First-principles data

When single Pb atom on S-deficient freestanding monolayer 1T-HfS2, one S atom removed from the top surface (in its adsorbed configuration, reached from the upper face) is calculated with r2SCAN+rVV10 (remark: this method missed its lab check), the out-of-plane position relative to the sheet center plane is 2.55 Å.
We ran rev-vdW-DF2 on one Sc atom on free-standing monolayer 1H-TaS2 with O in place of one S of the upper face (where it lands from below) (remark: the same calculation in r2SCAN+rVV10 missed its lab check) and found that its out-of-plane position relative to the sheet center plane is -2.62 Å.
We ran rev-vdW-DF2 on individual Hf atom on a free-standing 1H-TaS2 monolayer in which O occupies one S site of the upper S plane (in its adsorbed configuration, reached from the upper face) (remark: the same calculation in r2SCAN+rVV10 missed its lab check) and found that its out-of-plane position relative to the sheet center plane is 2.25 Å.
We ran r2SCAN+rVV10 on single Zr atom on S-deficient freestanding monolayer 1T-ZrS2, one S atom removed from the top surface (TS for passing through the sheet) and found that its out-of-plane position relative to the sheet center plane is -1.62 Å, its QB(Zr) is 1.52 e, its minimum Zr–S separation is 2.40 Å, its smallest Zr···Zr distance is 3.10 Å and its sheet deformation energy is 3.98 eV.
We ran r2SCAN+rVV10 on individual Sr atom on a free-standing 1H-WS2 monolayer in which O occupies one S site of the upper S plane (adsorbed state for incidence from below) (remark: this method missed its lab check) and found that its out-of-plane position relative to the sheet center plane is -3.87 Å.
When one Sc atom on suspended single-layer 1H-WS2 with a vacancy cluster of one W plus three nearest-neighbour S atoms, cut from the top face (adsorbed state for incidence from below) is calculated with r2SCAN+rVV10 (remark: this method missed its lab check), the out-of-plane position relative to the sheet center plane is -1.19 Å.
We ran r2SCAN+rVV10 on individual V atom on a free-standing 1H-WSe2 monolayer in which O occupies one Se site of the upper Se plane (at the lowest-energy site) (remark: a lower state that displaces an atom of the sheet isn't counted) and found that its out-of-plane position relative to the sheet center plane is 2.04 Å, its QB(V) is 1.06 e, its local magnetic moment on the V atom from Hirshfeld partitioning is 2.49 Bohr magnetons, its net spin magnetization is 3 Bohr magnetons, its minimum V–O separation is 1.81 Å and its minimum V–W separation is 2.49 Å.
When one Pb atom on free-standing monolayer 1H-MoSe2 with O in place of one Se of the upper face (where it lands from above) is calculated with r2SCAN+rVV10 (remark: this method missed its lab check), the out-of-plane position relative to the sheet center plane is 3.44 Å.